Simulation summary

[LDA] BiVS4 (P2/m), +1% biaxial strain in the (100) plane: density of states within about 0.2 eV of the Fermi energy = 0.368 states/eV per atom
[GGA-PBEsol] RuCo (R-3m, No. 166) (remark: not the ground state): density of states within about 0.2 eV of the Fermi energy = 1.345 states/eV per atom, Fermi-surface average of vF = 4.128 10⁵ m/s, spin polarization near the Fermi level = -9.24 %, largest single-site spin moment (m_max) = 0.962 μB, direction-averaged Drude plasma frequency = 8.170 eV, Drude plasma frequency for light polarized in the basal plane = 8.396 eV